amorphous InGaZnO4 with 6.9 OH/nm², band of the skeletal bend at Si bonded to two C, N and O (mixed with the skeletal bend at N bonded to two C and Si; In-O stretch of OH bonded to Ga and In; one mode per cell) at the reacting site before the step O-H* + O-SiMe2(NMe2)* → (O)2SiMe2* + HNMe2 (earlier: SiMe2(NMe2)2 binds at O-H and loses NMe2 as HNMe2), 1.2 nm² supercell by r²SCAN+rVV10 (remark: not checked against measurements; one small patch, and a learned potential made the glass; less sure, as it couples to atoms that were held) → infrared intensity per cell for polarization perpendicular to the surface 11 km/mol
alpha-cristobalite SiO2 (101) surface carrying 4.9 × 10¹⁴ single silanols/cm², band of the antisymmetric Hf-Cl stretch of Cl bonded to Hf (one mode per cell) at the reacting site after the step Mg-O-H* + HfCl4 → Mg-O-HfCl3* + HCl (earlier: MgCp2 binds at O-H and loses Cp as CpH, then H2O replaces the grafted group's Cp with OH, releasing CpH), 1.6 nm² supercell by rev-vdW-DF2 (remark: not checked against measurements; the product may have lower forms; less sure, as it couples to atoms that were held) → infrared intensity per cell for polarization perpendicular to the surface 38 km/mol